Relaxed structures from a DFT study of Sb on Si's site near the interface of SiO2 on Si(001) (model 3)

They can include metastable forms and reference structures, such as a clean host or a free molecule. Learned potentials proposed many of the starting structures, and made any amorphous part.

A periodic cell (H6O69SbSi132, charge +1), relaxed in HSE06:
208
Lattice="10.8886 0 0 0 10.8886 0 0.5359 0.1607 30.0152" pbc="T T T"
O 2.813 8.035 0.116
O 8.245 2.727 0.394
Si 4.101 8.991 0.379
Si 4.373 4.116 0.621
Si 1.619 7.026 0.621
Si 1.19 1.441 0.75
Si 9.181 9.085 0.747
Si 7.479 7.362 0.796
Si 9.402 3.839 0.894
O 3.658 10.43 0.97
Si 7.279 1.698 1.184
Si 2.783 5.373 1.878
Si 8.32 5.556 2.034
Si 5.583 8.099 1.965
Si 0.11 8.212 1.996
Si 2.699 0.273 2.084
Si 5.549 2.853 2.196
Si 8.286 10.758 2.155
Si 10.845 2.674 2.252
Si 4.179 6.73 3.296
Si 1.447 4.102 3.383
Si 9.705 6.837 3.427
Si 6.753 9.544 3.433
Si 1.44 9.607 3.365
Si 4.147 1.462 3.486
Si 6.979 4.213 3.47
Si 9.563 1.289 3.568
Si 2.832 8.172 4.648
Si 8.236 8.19 4.723
Si 5.489 0.053 4.809
Si 2.786 2.804 4.815
Si 8.243 2.752 4.824
Si 0.135 5.465 4.782
Si 5.509 5.482 4.783
Si 0.103 10.856 4.842
Si 1.444 1.387 6.143
Si 9.655 4.094 6.135
Si 1.499 6.845 6.095
Si 6.899 6.839 6.118
Si 4.138 9.522 6.096
Si 9.587 9.514 6.143
Si 6.871 1.399 6.158
Si 4.174 4.13 6.16
Si 10.984 2.732 7.509
Si 5.523 2.755 7.5
Si 2.828 5.5 7.499
Si 8.264 5.452 7.456
Si 5.527 8.199 7.468
Si 10.985 8.161 7.457
Si 2.797 10.889 7.467
Si 8.254 10.916 7.487
Si 4.158 1.376 8.811
Si 1.475 4.098 8.832
Si 6.913 4.103 8.837
Si 9.637 6.795 8.811
Si 1.434 9.533 8.824
Si 6.88 9.56 8.833
Si 9.614 1.374 8.864
Si 4.192 6.844 8.863
Si 8.258 8.16 10.133
Si 2.837 2.737 10.187
Si 8.253 2.743 10.215
Si 10.992 5.435 10.173
Si 5.566 5.464 10.193
Si 2.805 8.203 10.197
Si 5.511 10.938 10.172
Si 10.983 10.886 10.197
Si 1.485 1.36 11.528
Si 4.218 4.092 11.547
Si 1.471 6.779 11.526
Si 6.936 6.819 11.542
Si 9.594 9.499 11.504
Si 4.157 9.597 11.538
Si 6.845 1.404 11.557
Si 9.646 4.096 11.557
Si 10.931 8.091 12.835
Si 5.549 8.224 12.812
Si 8.185 10.846 12.811
Si 11.026 2.712 12.863
Si 2.878 5.456 12.89
Si 8.293 5.457 12.925
Si 5.536 2.778 12.99
Si 2.82 10.932 12.954
Si 9.571 1.314 14.069
Si 1.406 9.437 14.127
Si 1.534 4.057 14.217
Si 4.255 6.891 14.197
Si 6.859 9.521 14.246
Si 6.945 4.159 14.343
Si 9.638 6.789 14.328
Si 4.179 1.409 14.375
Si 10.859 10.751 15.382
Si 8.354 2.675 15.528
Si 2.795 8.175 15.51
Si 11.078 5.385 15.579
Si 5.739 5.76 15.637
Si 8.235 8.191 15.624
Si 3.026 2.979 15.733
Si 5.556 10.896 15.661
O 1.045 0.872 16.092
Si 10.098 3.634 16.77
Si 4.191 4.629 16.848
Si 7.238 1.14 16.906
Si 1.769 6.56 16.87
Si 3.988 9.624 16.881
Si 9.375 9.75 16.89
Si 0.82 2.003 17.228
O 2.328 2.606 17.218
Si 6.894 7.12 17.228
O 2.989 5.606 17.4
O 8.322 10.902 17.408
H 3.082 10.553 17.607
O 4.981 3.993 18.116
H 9.705 4.017 18.136
O 6.698 1.971 18.197
O 1.05 7.212 18.171
O 9.962 8.979 18.209
Si 5.37 8.523 18.365
O 0.348 1.23 18.561
O 7.527 4.418 18.835
Si 6.272 3.383 18.856
O 9.54 6.416 18.891
Si 10.59 7.661 18.923
Si 7.972 5.977 19.066
O 5.984 9.795 19.221
O 4.769 7.494 19.5
Si 10.929 1.2 20.139
O 9.33 1.113 20.438
O 5.809 3.107 20.362
O 11.013 8.09 20.42
O 4.676 0.753 20.747
O 7.71 6.244 20.653
Si 5.657 10.365 20.708
O 0.702 10.727 20.733
O 0.645 2.552 20.752
O 3.24 2.899 21.033
Si 4.579 7.629 21.107
Si 4.713 2.299 21.224
Si 10.933 9.391 21.376
O 7.048 10.842 21.351
O 1.601 4.908 21.483
O 3.068 7.187 21.459
O 4.923 9.162 21.518
Si 8.605 0.213 21.581
Si 1.782 3.286 21.619
O 9.361 9.675 21.648
O 5.548 6.653 21.942
Si 7.024 6.036 22.104
Si 2.394 6.021 22.346
O 6.967 4.491 22.594
O 5.222 2.465 22.755
O 0.798 9.103 22.766
O 8.79 0.978 22.984
O 1.56 2.763 23.129
O 3.542 5.197 23.135
O 7.791 6.859 23.261
O 1.492 6.688 23.497
Si 6.215 3.443 23.578
H 2.019 3.199 23.849
Si 0.714 8.019 23.952
O 10.098 7.57 24.209
Si 8.139 1.182 24.432
O 7.24 2.521 24.418
Si 8.635 7.102 24.605
O 5.374 4.285 24.68
Si 3.991 5.105 24.671
O 7.245 10.755 24.803
O 4.193 6.574 25.304
O 1.307 8.649 25.302
O 2.799 4.255 25.389
O 9.369 1.409 25.465
O 8.704 5.727 25.478
O 8.007 8.283 25.508
O 5.532 8.861 25.824
Si 7.023 9.514 25.825
H 2.842 10.589 25.852
O 0.797 2.685 26.164
Si 4.611 7.663 26.43
Si 2.162 9.425 26.426
Si 10.187 2.209 26.591
Si 2.077 3.548 26.643
O 9.353 3.554 26.968
Si 8.966 5.132 26.952
O 3.265 8.363 27.002
O 7.389 10.147 27.281
O 3.156 2.576 27.358
O 5.314 4.12 27.452
O 10.195 5.968 27.635
O 5.412 6.802 27.563
O 1.159 9.95 27.602
O 1.645 4.703 27.682
O 10.353 1.165 27.834
O 5.447 1.418 27.782
O 7.624 5.327 27.835
Si 4.607 2.776 28.031
Si 6.041 5.419 28.106
Si 0.539 5.472 28.557
Si 11.075 10.796 28.567
Sb 6.573 0.157 28.74
O 5.353 9.557 28.988
O 9.957 9.797 29.223
O 1.289 6.667 29.343
H 7.726 7.255 29.386
O 4.447 3.07 29.627
O 10.803 4.426 29.616
O 5.776 5.331 29.722
H 2.283 2.599 29.846
O 0.99 0.453 29.858

A periodic cell (H6O69SbSi132, net moment 1 μB), relaxed in HSE06:
208
Lattice="10.8886 0 0 0 10.8886 0 0.5359 0.1607 30.0152" pbc="T T T"
O 2.749 8.057 0.16
O 8.252 2.839 0.361
Si 4.056 8.992 0.362
Si 1.566 7.037 0.644
Si 4.376 4.135 0.653
Si 1.182 1.457 0.755
Si 7.474 7.392 0.82
Si 9.131 9.152 0.787
Si 7.161 1.752 0.945
Si 9.398 3.878 0.918
O 3.66 10.447 0.956
Si 2.766 5.399 1.887
Si 5.564 8.133 1.958
Si 0.068 8.25 2.011
Si 2.713 0.3 2.075
Si 8.321 5.594 2.066
Si 8.211 10.896 2.1
Si 5.594 2.903 2.21
Si 10.834 2.689 2.263
Si 4.169 6.761 3.298
Si 1.44 4.118 3.388
Si 1.439 9.636 3.358
Si 6.758 9.597 3.4
Si 4.162 1.51 3.467
Si 6.961 4.262 3.495
Si 9.694 6.873 3.454
Si 9.54 1.295 3.556
Si 2.825 8.202 4.648
Si 8.219 8.237 4.72
Si 5.484 0.082 4.793
Si 2.788 2.824 4.811
Si 8.24 2.78 4.813
Si 0.129 5.487 4.787
Si 5.509 5.534 4.798
Si 0.097 10.891 4.831
Si 1.441 1.411 6.139
Si 6.867 1.426 6.147
Si 9.644 4.116 6.135
Si 1.495 6.869 6.094
Si 6.889 6.889 6.128
Si 9.585 9.546 6.136
Si 4.136 9.556 6.09
Si 4.172 4.16 6.154
Si 8.255 5.483 7.45
Si 8.248 0.055 7.481
Si 5.518 2.778 7.492
Si 10.98 2.756 7.506
Si 2.824 5.522 7.497
Si 5.518 8.238 7.476
Si 10.976 8.185 7.451
Si 2.792 10.915 7.463
Si 4.155 1.399 8.807
Si 1.471 4.119 8.83
Si 6.908 4.126 8.829
Si 9.632 6.817 8.808
Si 1.429 9.554 8.817
Si 6.878 9.591 8.835
Si 9.61 1.396 8.86
Si 4.188 6.868 8.86
Si 8.252 8.181 10.13
Si 5.508 0.074 10.174
Si 2.832 2.756 10.184
Si 8.247 2.764 10.21
Si 5.56 5.482 10.188
Si 10.985 5.455 10.169
Si 2.797 8.221 10.193
Si 10.977 10.903 10.191
Si 1.48 1.375 11.523
Si 4.214 4.108 11.544
Si 1.466 6.795 11.522
Si 6.932 6.834 11.537
Si 9.591 9.515 11.502
Si 4.153 9.614 11.531
Si 6.843 1.423 11.557
Si 9.641 4.112 11.552
Si 10.926 8.103 12.832
Si 5.542 8.236 12.806
Si 8.181 10.861 12.811
Si 11.018 2.724 12.858
Si 2.872 5.469 12.885
Si 8.287 5.469 12.92
Si 2.814 10.944 12.949
Si 5.531 2.79 12.99
Si 9.569 1.325 14.071
Si 1.403 9.447 14.124
Si 1.529 4.066 14.21
Si 4.249 6.902 14.192
Si 6.854 9.529 14.239
Si 6.942 4.168 14.34
Si 9.635 6.797 14.323
Si 4.175 1.416 14.372
Si 10.855 10.757 15.38
Si 8.348 2.683 15.531
Si 2.79 8.184 15.509
Si 11.072 5.388 15.576
Si 5.732 5.766 15.628
Si 8.229 8.195 15.617
Si 3.019 2.986 15.724
Si 5.548 10.896 15.658
O 1.046 0.868 16.1
Si 10.098 3.634 16.77
Si 4.184 4.634 16.837
Si 7.23 1.138 16.899
Si 1.764 6.563 16.862
Si 3.99 9.619 16.889
Si 9.369 9.751 16.884
Si 0.821 2.004 17.229
O 2.326 2.613 17.214
Si 6.892 7.115 17.216
O 2.984 5.612 17.395
O 8.318 10.904 17.405
H 3.089 10.547 17.625
O 4.968 3.989 18.106
H 9.718 4.016 18.142
O 6.677 1.956 18.194
O 1.043 7.212 18.164
O 9.953 8.976 18.204
Si 5.375 8.51 18.369
O 0.362 1.232 18.567
Si 6.256 3.372 18.844
O 7.518 4.399 18.806
O 9.533 6.409 18.877
Si 10.581 7.655 18.913
Si 7.965 5.958 19.042
O 5.994 9.779 19.224
O 4.789 7.476 19.509
Si 10.931 1.189 20.142
O 9.33 1.097 20.424
O 5.791 3.101 20.351
O 11.005 8.078 20.412
O 7.697 6.202 20.628
O 4.674 0.736 20.735
Si 5.662 10.352 20.708
O 0.698 10.711 20.733
O 0.639 2.538 20.768
O 3.231 2.874 21.044
Si 4.6 7.608 21.117
Si 4.708 2.281 21.222
O 7.048 10.843 21.35
Si 10.926 9.374 21.374
O 1.601 4.894 21.497
O 3.092 7.154 21.464
O 4.933 9.147 21.52
Si 8.609 0.205 21.578
Si 1.778 3.271 21.638
O 9.353 9.66 21.636
O 5.574 6.643 21.959
Si 7.041 5.992 22.093
Si 2.411 5.997 22.361
O 6.961 4.449 22.579
O 5.226 2.429 22.748
O 0.79 9.079 22.76
O 8.817 0.974 22.971
O 1.551 2.746 23.144
O 3.546 5.147 23.139
O 7.867 6.789 23.219
O 1.525 6.684 23.509
Si 6.22 3.403 23.579
H 1.998 3.172 23.878
Si 0.733 8.009 23.964
O 10.129 7.534 24.235
Si 8.157 1.145 24.425
O 7.249 2.481 24.408
Si 8.661 7.046 24.593
O 5.382 4.243 24.678
Si 3.991 5.052 24.681
O 7.26 10.705 24.733
O 4.178 6.525 25.295
O 1.329 8.672 25.292
O 2.807 4.195 25.399
O 7.983 8.227 25.442
O 9.386 1.378 25.456
O 8.72 5.679 25.471
O 5.512 8.806 25.75
Si 7.004 9.464 25.762
H 2.884 10.569 25.901
O 0.826 2.637 26.196
Si 4.616 7.618 26.414
Si 2.185 9.405 26.451
Si 10.202 2.169 26.598
Si 2.112 3.495 26.681
O 9.37 3.517 26.959
Si 8.988 5.097 26.956
O 3.268 8.307 26.991
O 7.362 10.085 27.2
O 3.211 2.535 27.377
O 5.369 4.059 27.477
O 5.438 6.752 27.523
O 10.233 5.929 27.608
O 1.175 9.922 27.62
O 1.675 4.662 27.706
O 10.354 1.12 27.831
O 7.653 5.313 27.84
O 5.504 1.371 27.902
Si 4.656 2.726 28.093
Si 6.065 5.383 28.114
Si 0.569 5.462 28.564
Si 11.084 10.768 28.587
Sb 6.609 10.878 28.775
O 5.228 9.488 28.924
O 9.973 9.771 29.237
O 1.303 6.684 29.319
H 7.736 7.266 29.408
O 4.422 3.095 29.662
O 10.836 4.466 29.658
O 5.777 5.338 29.723
H 2.257 2.611 29.836
O 0.997 0.454 29.865

A periodic cell (H6O69SbSi132, charge -1), relaxed in HSE06:
208
Lattice="10.8886 0 0 0 10.8886 0 0.5359 0.1607 30.0152" pbc="T T T"
O 2.743 8.229 0.217
O 8.299 2.818 0.289
Si 3.913 9.329 0.614
Si 7.193 1.652 0.671
Si 1.576 7.179 0.681
Si 1.308 1.278 0.767
Si 4.23 4.48 0.756
Si 7.43 7.442 0.805
Si 9.09 9.189 0.778
Si 9.445 3.84 0.851
Si 5.525 2.84 1.892
Si 2.833 0.035 2.006
Si 8.307 5.577 1.985
Si 5.553 8.273 1.977
Si 10.903 8.292 2.019
Si 8.232 0.077 2.08
Si 2.768 5.668 2.088
Si 0.059 2.673 2.18
Si 4.206 1.452 3.307
Si 6.884 4.188 3.313
Si 1.466 4.152 3.374
Si 9.675 6.842 3.411
Si 4.221 6.933 3.415
Si 1.429 9.617 3.384
Si 6.825 9.645 3.411
Si 9.604 1.338 3.51
Si 2.843 2.786 4.703
Si 8.232 2.807 4.715
Si 5.549 5.511 4.733
Si 8.246 8.231 4.701
Si 2.819 8.269 4.736
Si 5.509 0.117 4.76
Si 0.126 5.489 4.77
Si 0.108 10.913 4.82
Si 1.477 1.432 6.096
Si 6.899 1.452 6.102
Si 4.193 4.143 6.084
Si 9.623 4.127 6.09
Si 1.494 6.865 6.096
Si 6.91 6.873 6.09
Si 9.607 9.549 6.115
Si 4.158 9.624 6.107
Si 8.26 0.06 7.446
Si 8.272 5.496 7.438
Si 5.533 8.238 7.437
Si 10.99 8.196 7.446
Si 2.809 0.074 7.47
Si 5.545 2.795 7.456
Si 10.986 2.768 7.452
Si 2.842 5.498 7.455
Si 4.184 1.431 8.798
Si 9.63 1.4 8.823
Si 1.477 4.12 8.798
Si 6.923 4.137 8.81
Si 9.647 6.828 8.799
Si 4.2 6.863 8.82
Si 1.451 9.568 8.801
Si 6.893 9.591 8.804
Si 8.265 8.191 10.116
Si 5.527 0.078 10.15
Si 2.844 2.773 10.168
Si 8.266 2.765 10.182
Si 5.573 5.491 10.166
Si 11.005 5.461 10.151
Si 2.817 8.22 10.166
Si 10.992 10.912 10.171
Si 1.498 1.381 11.504
Si 6.864 1.424 11.539
Si 4.226 4.122 11.529
Si 9.658 4.114 11.53
Si 1.485 6.801 11.507
Si 6.945 6.841 11.518
Si 9.608 9.524 11.486
Si 4.171 9.615 11.508
Si 11.036 2.729 12.84
Si 10.946 8.112 12.818
Si 5.557 8.24 12.792
Si 8.202 10.866 12.802
Si 2.889 5.478 12.879
Si 8.302 5.472 12.899
Si 2.83 10.946 12.929
Si 5.543 2.794 12.97
Si 9.593 1.331 14.062
Si 1.422 9.455 14.116
Si 1.546 4.066 14.198
Si 4.267 6.909 14.187
Si 6.87 9.53 14.227
Si 6.955 4.171 14.322
Si 9.651 6.8 14.303
Si 4.185 1.419 14.359
Si 10.867 10.755 15.377
Si 8.362 2.686 15.515
Si 2.81 8.191 15.505
Si 11.088 5.392 15.557
Si 5.745 5.762 15.625
Si 8.236 8.184 15.606
Si 5.564 10.899 15.642
Si 3.02 2.978 15.726
O 1.04 0.842 16.151
Si 10.107 3.643 16.754
Si 4.196 4.626 16.832
Si 1.779 6.563 16.846
Si 7.246 1.139 16.883
Si 4.016 9.624 16.887
Si 9.374 9.741 16.866
O 2.321 2.612 17.217
Si 6.91 7.107 17.22
Si 0.812 2.006 17.25
O 2.997 5.61 17.386
O 8.331 10.902 17.39
H 3.118 10.555 17.623
O 4.981 3.986 18.105
H 9.724 4.037 18.12
O 1.052 7.206 18.148
O 6.692 1.956 18.179
O 9.964 8.972 18.188
Si 5.409 8.519 18.365
O 11.209 1.277 18.603
Si 6.272 3.368 18.839
O 7.533 4.394 18.797
O 9.545 6.409 18.882
Si 10.594 7.655 18.902
Si 7.982 5.949 19.062
O 6.033 9.78 19.23
O 4.823 7.478 19.498
Si 10.923 1.208 20.188
O 5.819 3.093 20.348
O 11.031 8.081 20.393
O 9.334 1.127 20.534
O 4.692 0.737 20.715
O 7.738 6.153 20.658
Si 5.681 10.354 20.712
O 0.695 10.714 20.737
O 0.658 2.547 20.806
O 3.253 2.883 20.998
Si 4.63 7.606 21.108
Si 4.722 2.28 21.21
O 3.124 7.138 21.438
Si 10.933 9.366 21.369
O 7.053 10.844 21.384
O 4.938 9.15 21.509
O 1.635 4.886 21.552
O 9.354 9.632 21.613
Si 8.614 0.18 21.65
Si 1.821 3.263 21.659
O 5.615 6.656 21.945
Si 7.059 5.966 22.122
Si 2.471 5.999 22.38
O 6.941 4.425 22.608
O 5.207 2.422 22.743
O 0.792 9.065 22.753
O 8.815 0.842 23.094
O 3.635 5.178 23.14
O 1.658 2.694 23.151
O 7.874 6.744 23.264
O 1.615 6.711 23.53
Si 6.205 3.369 23.605
H 2.058 3.145 23.9
Si 0.75 7.997 23.964
O 10.165 7.445 24.183
O 7.218 2.415 24.406
Si 8.142 1.093 24.54
Si 8.7 7.003 24.626
O 5.377 4.193 24.724
Si 4.005 5.037 24.705
O 7.297 10.676 24.981
O 2.763 4.184 25.316
O 1.294 8.688 25.295
O 4.176 6.479 25.379
O 8.771 5.647 25.518
O 8.081 8.195 25.483
O 9.347 1.435 25.553
O 5.564 8.729 25.697
H 2.82 10.625 25.847
Si 7.067 9.361 25.955
O 0.73 2.746 26.159
Si 4.618 7.64 26.43
Si 2.16 9.451 26.431
Si 1.986 3.641 26.63
Si 10.165 2.228 26.688
Si 8.943 5.142 27.05
O 3.284 8.396 26.956
O 9.34 3.566 27.099
O 3.02 2.741 27.47
O 1.542 4.92 27.496
O 7.253 9.765 27.475
O 5.193 4.224 27.628
O 5.395 6.883 27.632
O 1.166 9.949 27.609
O 7.557 5.356 27.834
O 10.103 6.039 27.771
O 10.426 1.171 27.885
Sb 6.004 0.449 28.101
Si 6.003 5.504 28.219
Si 4.225 3.188 28.462
Si 0.546 5.574 28.583
Si 11.069 10.754 28.61
O 4.96 1.966 29.13
O 9.974 9.729 29.219
O 5.092 10.058 29.28
O 7.414 0.937 29.375
O 1.337 6.743 29.367
H 7.697 7.374 29.386
O 10.941 4.455 29.629
O 3.657 4.118 29.681
H 2.436 2.327 29.799
O 5.846 5.498 29.846
O 0.966 0.35 29.932

A periodic cell (H6O69Si133), relaxed in r2SCAN:
208
Lattice="10.8886 0 0 0 10.8886 0 0.5359 0.1607 30.0152" pbc="T T T"
O 2.932 8.035 0.008
O 8.164 2.588 0.095
Si 4.162 9.067 0.381
Si 7.078 1.373 0.536
Si 4.382 4.076 0.643
Si 1.712 7.053 0.558
Si 1.131 1.417 0.747
Si 9.233 3.691 0.735
Si 9.151 9.057 0.713
Si 7.447 7.335 0.75
O 3.529 10.425 0.96
Si 2.793 5.371 1.853
Si 8.248 5.457 1.925
Si 0.118 8.182 1.917
Si 5.628 2.653 1.995
Si 5.578 8.094 1.958
Si 8.2 10.791 2.001
Si 2.631 0.27 2.11
Si 10.727 2.659 2.174
Si 1.39 4.076 3.295
Si 4.166 6.72 3.276
Si 9.681 6.759 3.307
Si 1.388 9.571 3.349
Si 4.161 1.449 3.415
Si 6.91 4.093 3.352
Si 6.774 9.544 3.377
Si 9.495 1.225 3.479
Si 8.235 8.144 4.642
Si 2.806 8.151 4.624
Si 2.763 2.781 4.729
Si 0.101 5.433 4.722
Si 5.5 5.413 4.706
Si 8.213 2.709 4.753
Si 10.932 10.836 4.793
Si 5.473 10.912 4.758
Si 6.885 6.792 6.042
Si 1.422 1.359 6.076
Si 6.847 1.373 6.116
Si 4.139 4.105 6.103
Si 9.622 4.055 6.076
Si 1.465 6.812 6.053
Si 4.125 9.501 6.06
Si 9.559 9.472 6.099
Si 8.247 5.424 7.411
Si 10.963 8.136 7.427
Si 5.517 8.16 7.415
Si 2.776 10.873 7.425
Si 8.227 10.882 7.449
Si 5.494 2.732 7.457
Si 10.967 2.706 7.459
Si 2.803 5.473 7.46
Si 9.598 1.347 8.825
Si 4.135 1.356 8.783
Si 1.451 4.072 8.801
Si 6.889 4.083 8.802
Si 4.175 6.82 8.826
Si 9.616 6.768 8.783
Si 1.418 9.514 8.794
Si 6.857 9.528 8.801
Si 8.241 8.139 10.113
Si 5.492 10.915 10.149
Si 2.819 2.719 10.168
Si 8.238 2.723 10.185
Si 5.549 5.447 10.172
Si 10.975 5.415 10.154
Si 2.795 8.186 10.173
Si 10.968 10.868 10.176
Si 1.468 1.346 11.52
Si 6.83 1.386 11.538
Si 4.2 4.077 11.535
Si 9.629 4.077 11.545
Si 1.457 6.765 11.511
Si 6.919 6.804 11.533
Si 9.577 9.482 11.49
Si 4.144 9.58 11.53
Si 10.919 8.079 12.829
Si 5.542 8.217 12.819
Si 8.172 10.836 12.807
Si 11.015 2.703 12.866
Si 2.868 5.447 12.888
Si 8.282 5.447 12.924
Si 5.526 2.766 12.984
Si 2.808 10.922 12.953
Si 9.558 1.302 14.072
Si 1.39 9.427 14.129
Si 1.527 4.053 14.228
Si 4.248 6.881 14.207
Si 6.934 4.151 14.35
Si 9.629 6.783 14.336
Si 6.851 9.521 14.262
Si 4.17 1.404 14.382
Si 10.853 10.748 15.393
Si 8.346 2.669 15.54
Si 2.782 8.168 15.517
Si 11.069 5.383 15.603
Si 8.238 8.198 15.647
Si 3.029 2.982 15.749
Si 5.741 5.76 15.661
Si 5.548 10.901 15.688
O 1.041 0.884 16.09
Si 10.084 3.631 16.796
Si 7.235 1.151 16.942
Si 4.196 4.63 16.877
Si 1.765 6.56 16.895
Si 3.964 9.623 16.893
Si 9.378 9.76 16.921
Si 0.815 2.003 17.241
O 2.325 2.608 17.24
Si 6.892 7.137 17.262
O 2.987 5.606 17.434
O 8.319 10.908 17.451
H 3.051 10.552 17.617
O 6.728 2.001 18.243
O 4.986 4.005 18.159
H 9.683 4.005 18.164
O 1.058 7.223 18.204
O 9.969 9.003 18.255
Si 5.351 8.537 18.384
O 0.353 1.209 18.57
Si 6.29 3.415 18.899
O 7.532 4.469 18.908
O 9.549 6.437 18.943
Si 10.603 7.681 18.963
Si 7.972 6.031 19.138
O 5.958 9.826 19.229
O 4.766 7.51 19.537
Si 10.955 1.206 20.155
O 5.847 3.147 20.414
O 9.358 1.131 20.475
O 11.034 8.106 20.463
O 0.694 2.563 20.741
O 7.733 6.328 20.734
Si 5.665 10.39 20.727
O 4.705 0.794 20.8
O 0.734 10.74 20.762
O 3.281 2.933 21.092
Si 4.573 7.658 21.145
Si 4.757 2.34 21.285
O 7.075 10.837 21.347
Si 10.965 9.41 21.422
O 1.625 4.936 21.462
O 3.054 7.239 21.504
O 4.926 9.194 21.544
Si 8.622 0.233 21.618
Si 1.804 3.317 21.632
O 9.394 9.703 21.706
O 5.536 6.68 21.987
Si 7.037 6.128 22.192
Si 2.378 6.048 22.364
O 7.026 4.573 22.669
O 5.287 2.515 22.808
O 0.842 9.126 22.808
O 8.752 1.016 23.013
O 1.543 2.818 23.145
O 3.535 5.243 23.163
O 7.727 7.003 23.373
O 1.411 6.667 23.491
Si 6.266 3.509 23.641
H 1.978 3.27 23.875
Si 0.714 8.033 23.99
O 10.069 7.689 24.255
Si 8.161 1.226 24.492
O 7.286 2.589 24.493
O 5.396 4.356 24.712
Si 4.008 5.172 24.699
Si 8.614 7.225 24.712
O 7.267 10.814 24.912
O 4.235 6.655 25.304
O 1.384 8.594 25.331
O 2.818 4.329 25.424
O 9.441 1.415 25.463
O 8.694 5.807 25.512
O 8.065 8.398 25.696
H 2.889 10.553 25.874
O 5.592 8.919 25.983
Si 7.06 9.635 26.019
O 0.866 2.672 26.155
Si 4.668 7.678 26.497
Si 2.206 9.4 26.467
Si 10.249 2.215 26.602
Si 2.148 3.523 26.656
O 9.413 3.575 26.919
Si 9.024 5.154 26.958
O 3.312 8.358 27.077
O 3.274 2.523 27.253
O 7.326 10.4 27.443
O 5.442 4.054 27.467
O 10.3 5.97 27.577
O 5.461 6.755 27.582
O 1.175 9.934 27.603
O 10.412 1.172 27.841
O 1.719 4.614 27.76
O 7.707 5.326 27.882
O 5.515 1.383 27.963
Si 4.659 2.752 28.057
Si 6.115 5.377 28.145
Si 6.461 0.225 28.645
Si 0.586 5.435 28.565
Si 11.068 10.76 28.575
O 5.562 9.824 29.14
O 9.941 9.743 29.166
O 1.354 6.644 29.31
H 7.638 7.302 29.34
O 4.318 3.14 29.591
O 10.748 4.406 29.57
O 5.819 5.289 29.747
H 2.22 2.525 29.786
O 0.969 0.368 29.892
